{"formula": "γ-Zn3P2O8", "case": "ε_[010] = +1%, uniaxial", "xc": "LDA", "direction-averaged hole mass mh (harmonic mean) [m0]": 2.101}
{"formula": "GeSi4C5", "sg": "I-4m2", "xc": "PBEsol", "remark": "doubtful", "direction-averaged hole mass mh (harmonic mean) [m0]": 0.465}
{"formula": "Al4GaN5", "sg": "R3m", "xc": "PBEsol", "direction-averaged hole mass mh (harmonic mean) [m0]": 0.683}
{"formula": "Pb2TiSnO6", "sg": "P4/mmm", "case": "at 9 GPa", "xc": "PBE", "direction-averaged hole mass mh (harmonic mean) [m0]": 0.476}
{"formula": "Ba3SrTa2O9", "sg": "P-3m1", "case": "(11-20)-plane biaxial strain: -1%", "xc": "AM05", "direction-averaged hole mass mh (harmonic mean) [m0]": 1.642, "energy relative to the unstrained structure [meV atom⁻¹]": 1.707, "mean in-plane stress σ∥ (positive = tensile) [GPa]": -1.822}
{"formula": "Sn3SiO8", "sg": "Pmmm", "xc": "AM05", "direction-averaged hole mass mh (harmonic mean) [m0]": 1.822}
{"formula": "MgZr2O5", "sg": "Cmcm", "case": "(001)-plane biaxial strain: -1.5%", "xc": "PBE", "remark": "doubtful", "direction-averaged hole mass mh (harmonic mean) [m0]": 1.553}
{"formula": "K2NiF4-type Sr2SnO4", "sg": "I4/mmm", "case": "(100)-plane biaxial strain: +2.4%", "xc": "PBEsol", "direction-averaged hole mass mh (harmonic mean) [m0]": 1.345, "mean in-plane stress σ∥ (positive = tensile) [GPa]": 5.955}
{"formula": "SnPtS2Se2", "case": "freestanding sheet, +2.4% equibiaxial in-plane strain", "xc": "PBE", "direction-averaged hole mass mh (harmonic mean) [m0]": 0.479, "energy relative to the unstrained structure [meV atom⁻¹]": 11.70, "mean in-plane 2D stress (positive = tensile) [N/m]": 1.954}
{"formula": "ScAlNb2O8", "sg": "C222", "case": "+1.2% biaxial strain in the (010) plane", "xc": "PBEsol", "remark": "doubtful", "direction-averaged hole mass mh (harmonic mean) [m0]": 3.320}
{"formula": "LiAsZr2O6", "sg": "P4/mmm", "xc": "AM05", "remark": "doubtful", "direction-averaged hole mass mh (harmonic mean) [m0]": 1.785}
{"formula": "AlGaAs2", "sg": "Pm", "xc": "PBEsol", "direction-averaged hole mass mh (harmonic mean) [m0]": 0.181}
{"formula": "Rb2BaZnF6", "sg": "P4/mmm", "xc": "rSCAN", "remark": "doubtful", "direction-averaged hole mass mh (harmonic mean) [m0]": 0.960}
{"formula": "In2GaAlP4", "sg": "P-4m2", "case": "(001)-plane biaxial strain: +0.5%", "xc": "PBEsol", "direction-averaged hole mass mh (harmonic mean) [m0]": 0.206, "energy relative to the unstrained structure [meV atom⁻¹]": 0.360, "mean in-plane stress σ∥ (positive = tensile) [GPa]": 0.530}
{"formula": "tetragonal BiFeO3", "case": "(001)-plane biaxial strain: -0.8%", "xc": "LDA+U", "remark": "doubtful", "direction-averaged hole mass mh (harmonic mean) [m0]": 1.254}
{"formula": "LiYTe2", "sg": "R-3m", "xc": "PW91", "direction-averaged hole mass mh (harmonic mean) [m0]": 0.370}
{"formula": "Ge3Sn3N8", "sg": "R-3m", "xc": "PBEsol", "direction-averaged hole mass mh (harmonic mean) [m0]": 0.685}
{"formula": "Zn2STe", "sg": "P3m1", "case": "ε_biax = -2.25% in the (11-20) plane, all other strains zero", "xc": "PBEsol", "remark": "doubtful: the gap is so narrow that the bands may be inverted", "direction-averaged hole mass mh (harmonic mean) [m0]": 0.244}
{"formula": "Pb6S3SeTe2", "sg": "C2/m", "xc": "rev-vdW-DF2", "remark": "doubtful", "direction-averaged hole mass mh (harmonic mean) [m0]": 0.126}
{"formula": "beta-Ge3N4", "sg": "P63/m", "case": "-1% biaxial strain in the (0001) plane", "xc": "PBE", "remark": "doubtful", "direction-averaged hole mass mh (harmonic mean) [m0]": 1.686, "energy relative to the unstrained structure [meV atom⁻¹]": 3.619}
{"formula": "CsPbClBr2", "sg": "P4/mmm", "xc": "PBE+D3", "direction-averaged hole mass mh (harmonic mean) [m0]": 0.172, "Hill-averaged shear modulus GH [GPa]": 11.14, "Hill-averaged Young's modulus [GPa]": 29.18, "elastic modulus C11 [GPa]": 57.72, "elastic modulus C12 [GPa]": 7.13}
{"formula": "Al6InN7", "sg": "R-3m", "xc": "PBEsol", "direction-averaged hole mass mh (harmonic mean) [m0]": 0.716}
{"formula": "Ba2ZnWO6", "sg": "Fm-3m", "case": "ε_[110] = -2.4%, uniaxial", "xc": "WC", "remark": "doubtful", "direction-averaged hole mass mh (harmonic mean) [m0]": 0.801}
{"formula": "InGe2NbO6", "sg": "P4/mmm", "xc": "r2SCAN", "direction-averaged hole mass mh (harmonic mean) [m0]": 0.986}